DFT results

## monoclinic cobalt gallium boride (Co15GaB16) (space group Cm, monoclinic)
r2SCAN results
density: 7.57 g/cm³
energy above competing phases: 66 meV/atom
cohesive energy: 5.60 eV/atom
states at Fermi level: 0.33 per eV per atom

## tetragonal ruthenium iridium boride (Ru2IrB2) (space group P4/mbm, tetragonal)
r2SCAN results
density: 12.98 g/cm³
energy above competing phases: 177 meV/atom
cohesive energy: 6.51 eV/atom
states at Fermi level: 0.51 per eV per atom